First-principles data

Crystal  Symmetry  Theory  Volume [A^3/atom]
Pu6VO12  P-1  r2SCAN+U  14.3
Pd3Ag2Zn  Cmmm  r2SCAN  15.4
BaNi5P3  Cmcm  r2SCAN  14.0
Ti5Zn2Ga  I4/mmm  r2SCAN  15.9
NbNi3Au2  Cmmm  r2SCAN  13.9
Mg2Co5SnB2  P4/mbm  r2SCAN  11.4
Tl3TaSeS3  R3m  r2SCAN+rVV10  28.7
MgAg2  Cmcm  r2SCAN  17.7